Within r2SCAN+rVV10, the reaction OH* + N2H4 → NHNH2* + H2O (surface group's replacement) on (010)-oriented β-Ga2O3 with a hydroxylated surface, 5.8 terminal and 5.8 bridge-bonded OH per nm² (surface cell area 1.37 nm²) is found to have a R(H-O) in the transition-state geometry, new bond of 1.10 Å, a R(Ga-N) in the transition-state geometry, new bond of 1.99 Å, a TS bond length of the N–H bond that is cleaved of 1.47 Å, a TS bond length of the Ga–O bond that is cleaved of 2.24 Å and a lower bound on the magnitude of the imaginary frequency at the transition state of 310 cm^-1.